reaction SiHBr2* → SiHBr* + Br* on Si-terminated ZrSi2(021) (axes c < a < b) | RPBE//rev-vdW-DF2 | activation barrier relative to the adsorbed reactant: 0.61 eV
gas-phase reaction Ti(iPr)Cl3 → TiHCl3 + propene | PBE0-D3(BJ) (remark: not checked against measurements; the saddle lies below the separated products) | HTS − H_reactants at 298 K, single step: 136.3 kJ/mol | entropy change from reactants to transition state at 298 K and 1 bar, one step: -12 J/(mol K)
non-crystalline SiO2 with 4.1 surface OH groups per square nanometer, reaction O-H* + Ru(cymene)(chd) → O-Ru(cymene)(chd·H)* (Ru(cymene)(chd) = (1,3-cyclohexadiene)(p-cymene)ruthenium) at a full inhibitor layer of acetic acid (bound by AcOH + OH* → C2H3O2* + H2O; 3.4 per nm²), less one molecule per cell,, 1.45 nm² supercell, gas pressure 10 Pa | transition-state theory on ωB97M-V//r²SCAN+rVV10 (remark: not checked against measurements; an unconfirmed saddle; one patch of a glass that a learned potential made; the product can fall back, so it assumes a further step that takes 1 s; the slab has a lower form; with estimated vibrations) | lg(r_net / s⁻¹) per site, competing pathways excluded, T = 150 °C: -13.2 | lg(r_net / s⁻¹) per site, competing pathways excluded, T = 250 °C: -13.8 | lg(r_net / s⁻¹) per site, competing pathways excluded, T = 350 °C: -14.2
clean TiN (100) facet, reaction CH3S* → CH3* + S* at a full inhibitor layer of methanethiol (bound by MeSH → CH3S* + ½ H2; 6.2 per nm²), supercell area of 1.78 nm² | transition-state theory on rev-vdW-DF2//r²SCAN+rVV10 (remark: r2SCAN+rVV10 missed its lab check on layers' densities and losses; the product can fall back, so it assumes a further step that takes 1 s; the products may lie far above their lowest places) | lg(r_net / s⁻¹) per site, competing pathways excluded, T = 150 °C: -13.6 | lg(r_net / s⁻¹) per site, competing pathways excluded, T = 250 °C: -11.0 | lg(r_net / s⁻¹) per site, competing pathways excluded, T = 350 °C: -9.3 | lg(r_net / s⁻¹) per site, competing pathways excluded, T = 450 °C: -8.0
reaction Si3H8* + I* → SiH3SiH2SiH2* + HI* on Sc/Si-terminated ScSi(010) (axes c < a < b) | RPBE//rev-vdW-DF2 (remark: not checked against measurements; the program warned about an electronic state) | ΔE of reaction with adsorbates at infinite separation: 1.93 eV
polar orthorhombic (Pca21) ZrO2 with Gd on 3.12% of the cation sites, Sc on 3.12% of the cation sites and compensating vacancies on 1.56% of the O sites, stress-free, one quasi-random Zr30GdScO63 cell, uniform polarization reversal through the tetragonal structure | r2SCAN (remark: the same calculation in r2SCAN+rVV10 missed its lab check; real films switch at far lower fields) | Ec,int from the path's maximum slope, forward direction: 8.4 MV/cm | intrinsic switching field from the maximum slope of the energy path, backward: 6.9 MV/cm
Ge in place of one Cu atom 4.1 Å below the Cu(111) surface | rev-vdW-DF2 | h_Ge above the clean-surface top atomic plane: -4.14 Å | Ge displacement from the ideal lattice site: 0.01 Å | d_min(Ge–Cu): 2.57 Å | net charge on germanium (Bader partitioning): 0.03 e | greatest distance moved by a host atom: 0.03 Å
3C-SiC (F-43m) with Sn on 6.25% of the C sites (3.0×10²¹ cm⁻³), periodic array of neutral dopants, at the undoped r2SCAN lattice, no spin-orbit coupling | TASK on r²SCAN geometries (remark: not checked against measurements; the doped cell is a semimetal; the valence band edge is ill-defined) | calculated mean energy of the Sn p level in the gap (above the valence band edge): 0.74 eV | calculated bottom of the Sn p level in the gap (above the valence band edge): 0.26 eV | calculated top of the Sn p level in the gap (above the valence band edge): 1.21 eV | degree of filling of the tin p level in the forbidden gap: 100 % | share on Sn of the Sn p level in the gap: 34 %
amorphous 3:1:2 indium-gallium-zinc oxide, O atom (bonded to 1 In, 1 Ga and 2 Zn; 3.38 Å from the defect) at interstitial H (charge -1; as a hydroxyl; nearest metals In at 2.4 Å, In at 2.5 Å, Ga at 2.6 Å, Zn at 2.7 Å and Zn at 2.8 Å) | LAK on r²SCAN geometries (remark: such values missed their lab check; a learned potential made the glass; metals trap two of the electrons, and in HSE06 such forms are almost never as stable as charge +1) | C_Q(¹⁷O): 2.79 MHz
gaseous TeMe(vinyl), name: methyl(vinyl)tellurium | ωB97M-V//ωB97X-D3(BJ) (remark: not checked against measurements; the ion is at best metastable) | adiabatic electron affinity (anion is a weakly bound complex of fragments): -0.20 eV | vertical photodetachment energy of the anion (loosely associated fragments): 1.99 eV
a-InGaZnO4 (cooling rate 3 K/ps), O atom (bonded to 1 Ga and 2 Zn; to 1 In, 1 Ga and 2 Zn without the defect; 3.30 Å from the defect) at an O vacancy (charge +2; the missing O was bonded to 2 In, 1 Ga and 1 Zn; nearest metals In at 2.3 Å, Zn at 2.4 Å, In at 2.4 Å, Ga at 2.7 Å and Zn at 3.2 Å) | r2SCAN (remark: such values missed their lab check; a learned potential made the glass) | C_Q(¹⁷O): -5.18 MHz | asymmetry parameter η of the electric field gradient tensor: 0.57
O at the Σ3 (111)[1-10] symmetric tilt grain boundary in bcc W, 1.44 solute atoms per nm² | r2SCAN (remark: this method missed its lab check) | lowest segregation energy E_seg,min with respect to the most stable solute site in bulk W (negative if bound): -3.36 eV
(110)-oriented NiAl with a clean surface, etch step ClF3(g) → ClF (on 1 Al) + F (on 1 Al) + F (on 2 Al) (ClF3 breaking its Cl-F bond), cell area 0.92 nm² | rev-vdW-DF2//r²SCAN+rVV10 (remark: not checked against measurements) | energy change from the separated reactants to the product: -6.06 eV
electron-attachment-induced OH loss from gas-phase Si(OH)2 giving Si(OH)⁻ | PBE0-D3(BJ)//ωB97X-D3(BJ) (remark: not checked against measurements) | 0 K thermochemical limit for the reaction: 4.67 eV
cubic diamond (C), C_i–C_i pair, charge 0, atom: C with 3 C at 1.29 to 1.40 Å, part of the defect | HSE06 ΔSCF on r²SCAN geometries (remark: such values missed their lab check) | C 1s core-level shift relative to the perfect crystal: -2.52 eV
[Sc(OH)4(H2O)2]⁻ dissolved in water, distorted octahedral, S = 0 | B3LYP-D4/C-PCM with no outer waters | max. harmonic vib. freq.: 3836 cm^-1
hydroxylated α-Al2O3(0001) (15.3 bridging OH/nm²), band of the bend of OH bonded to two Al (mixed with the bend of OH bonded to two Al and Hf; the 2nd highest in wavenumber of 4 such; 2 modes per cell) at the reacting site after the step O-H* + O-HfCl3* → (O)2HfCl2* + HCl (earlier: HfCl4 binds at O-H and loses Cl as HCl), simulation cell of 1.4 nm² | PBEsol (remark: not checked against measurements; the product may have lower forms; rough, from few k-points) | total in-plane IR intensity per cell (both components added): 260 km/mol
gas-phase reaction YI2 → YI + I | ωB97M-V//PBE0-D3(BJ) (remark: not checked against measurements) | bond dissociation enthalpy at 298 K: 329.1 kJ/mol | free energy change ΔG for the reaction at 298 K, 1 bar: 300 kJ/mol | free energy change ΔG for the reaction at 500 K, 1 bar: 278 kJ/mol | free energy change ΔG for the reaction at 700 K, 1 bar: 257 kJ/mol
the gas-phase dissociative ionization e⁻ + BaMe → Ba + CH3⁺ + 2 e⁻ | CCSD(T)//ωB97X-D3(BJ) (remark: not checked against measurements) | 0 K thermochemical limit for the reaction: 11.50 eV
Ru [P6_3/mmc, hexagonal], free-standing (10-10) slab, 0.47 nm thick,, 4 atomic layers, both surfaces Ru-terminated and cleaved 0.78 Å above the next layer, T = 300 K, transport along [0001] | PBEsol + non-self-consistent spin-orbit coupling on rescaled r²SCAN geometries (remark: not checked against measurements) | conductance per unit width in the ballistic limit: 10.8 G₀/nm | ballistic conductance normalised to cross-sectional area: 1.79 ×10¹⁵ S/m² | ballistic conductance per area normalized to the bulk value: 1.08 | conductivity relative to bulk at the same constant relaxation time: 0.684
F4 V1 [P2_1/c, monoclinic] | RPBE//rev-vdW-DF2 (remark: not checked against measurements; has imaginary modes; open d shells are described poorly without a U) | formation energy per atom: -2.71 eV per atom [observed: formation enthalpy = -1404 kJ/mol, or -2.9103 eV/atom (298 K)]
Ru(CH3C(O)CC(CH3)O)(acac)(CO)2 adsorbed on Al-terminated RuAl(100), acac: acetylacetonate | optB88-vdW//rev-vdW-DF2 (remark: the same calculation in rev-vdW-DF2 missed its lab check; a bond is so stretched that an adsorbate may be little more than its pieces) | formation energy relative to Ru(s), CH4(g), H2O(g) and H2(g): 8.88 eV
S substituting for Al at the Al3Sc(111)/Ta-terminated WC-type TaN(0001) coincidence interface, solute coverage 1 atom per 0.87 nm², 1:4 coincidence cell, 0° rotation, TaN strained -1.6% and -1.6% | RPBE (remark: not checked against measurements; an idealized interface, with no sites tried inside the TaN) | segregation energy at the most stable site, relative to a substitutional site in bulk Al3Sc (negative = favorable segregation): -0.25 eV
m-HfO2, N_i, charge -1, on the O site with 3 Hf at 2.04 to 2.14 Å, atom: Hf with 1 N at 2.09 Å and 7 O at 2.10 to 2.30 Å, 2.1 Å from the defect | r2SCAN | ground-state Bader charge of Hf: 2.60 e | change in Hf Bader charge relative to the perfect crystal: -0.05 e
gas-phase dissociation SiEt(OMe) → Si(OMe) + C2H5 | PBE0-D3(BJ)//ωB97X-D3(BJ) (remark: not checked against measurements) | dissociation energy at 0 K: 2.83 eV
NiSi2 [Fm-3m], free-standing 0.72 nm thick (100) film, 5 atomic layers, both faces Si-terminated, 300 K, current along [011], by projection on atomic spheres | r2SCAN | fraction of the ballistic conductance carried by layer 1 from the top (Si): 22.7 % | fraction of the ballistic conductance carried by layer 2 from the top (Ni): 22.8 % | fraction of the ballistic conductance carried by layer 3 from the top (Si): 9.0 %
first intermediate in the aqueous cleavage of the Ge-Ge bond of Ge(GeH3)(OH)2-GeH3 (a cluster model of germanium) by water (helped by F⁻), 3 further explicit waters, etchant at 1 mol/L, direct path with no adduct; at this point: with the bond broken and a new group on the center | ωB97M-V/SMD//B3LYP-D4 | partial charge on the central Ge from IAO population analysis: 1.33 e | partial charge on the leaving germanium from intrinsic atomic orbital analysis: -0.38 e
the reactant complex of the gas-phase reaction MoF6 + cyclo[NHSiH2NHSiH2] → Mo(NHSiH2NHSiH2F)F5, singlet; second reactant: a molecular model of a silazane ring of two Si; surface modeled: silicon nitride | ωB97X-D3(BJ) (remark: a structure keeps a stray imaginary mode) | S − S(separated reactants) at 298 K and 1 bar: -170.0 J/(mol K)
La- and Nb-codoped o-HfO2 (Pca2₁), La at 3.12% and Nb at 3.12% of the cation sublattice, stress-free, single Hf30LaNbO64 special quasirandom structure, collective polarization reversal through the nonpolar tetragonal intermediate | LDA (remark: not checked against measurements) | polarization reversal barrier: 67.3 meV per formula unit | energy difference between the reversed and initial states at fixed dopant positions: -3.7 meV per formula unit | Ps along c (ΔP/2): 56.1 μC/cm²
the gas-phase dissociative electron attachment e⁻ + LaHCl2 → LaCl2⁻ + H | r²SCAN-D4//ωB97X-D3(BJ) (remark: not checked against measurements) | 0 K thermochemical limit for the reaction: 1.60 eV
free pair of neutral calcium and zinc atoms, lowest-energy state found, with respect to the isolated atoms | scalar-relativistic CCSD(T) (remark: not checked against measurements; less sure, as one determinant describes the pair poorly) | E_int at R = 0.3 Å: 4368.1 eV | E_int at R = 1.3 Å: 27.98 eV | E_int at R = 1.4 Å: 19.97 eV | E_int at R = 1.5 Å: 14.73 eV | E_int at R = 1.6 Å: 11.20 eV
amorphous InGaO_x (In/Ga = 1/5), O atom (bonded to 3 Ga at 1.80 to 1.93 Å), pristine, quenched model 1 | HSE06 on r²SCAN geometries (remark: such values missed their lab check; a learned potential made the glass; the sign means little, as η is near 1) | C_Q(¹⁷O): -5.38 MHz